* Ta2C (#164), Cr diffusion by exchange with a vacancy, substitutional on the Ta site, paired with V_Ta: PBEsol on r²SCAN geometries magnetic moment of Cr at the transition state 0 Bohr magnetons
* V2AlC (P63/mmc), Cr migration by the interstitial mechanism: optB86b-vdW on r²SCAN geometries magnetic moment of Cr at the transition state 0 Bohr magnetons
* Ti5Si3 (#193), substitutional Cr impurity at the Si site: RPBE on r²SCAN geometries magnetic moment on the Cr atom 0.78 Bohr magnetons
* NbSi2 (#180), substitutional Cr impurity at the Nb site: optB86b-vdW on r²SCAN geometries magnetic moment on the Cr atom 0 Bohr magnetons
* Mo3Si (#223), substitutional Cr impurity at the Si site: RPBE on r²SCAN geometries magnetic moment on the Cr atom 1.69 Bohr magnetons
* Ti2N (#136), Cr diffusion by exchange with a vacancy, substitutional on the Ti site, paired with V_Ti: PBEsol on r²SCAN geometries magnetic moment of the chromium atom in the minimum-energy configuration 0 Bohr magnetons